[DFT-r2SCAN] Zr2CoH5 (P4/ncc): states at the Fermi level = 0.21 per eV per atom
[DFT-r2SCAN] ZrNi5P (P4/mmm): states at the Fermi level = 0.50 per eV per atom
[DFT-r2SCAN] Mg8In5Ga (I-4): states at the Fermi level = 0.43 per eV per atom
[r2SCAN+rVV10] Ba2CuSb3 (Fmmm): states at the Fermi level = 0.30 per eV per atom
[DFT-r2SCAN] LaCoNiAs2 (P4/nmm): states at the Fermi level = 0.57 per eV per atom
[r2SCAN+rVV10] Bi3Te4 (R-3m): states at the Fermi level = 0.47 per eV per atom
[DFT-r2SCAN] Au5Ga (P21/m): states at the Fermi level = 0.25 per eV per atom
[r2SCAN+rVV10] Pt2TeSe (R3m): states at the Fermi level = 0.48 per eV per atom
[DFT-r2SCAN] CuPdSe2 (Pmna): states at the Fermi level = 0.29 per eV per atom
[DFT-r2SCAN] NiPd5Pt2 (I4/mmm): states at the Fermi level = 1.06 per eV per atom
[DFT-r2SCAN] Sr2Mg3In4 (Cmce): states at the Fermi level = 0.52 per eV per atom
[DFT-r2SCAN] C14 YbRu2: states at the Fermi level = 1.71 per eV per atom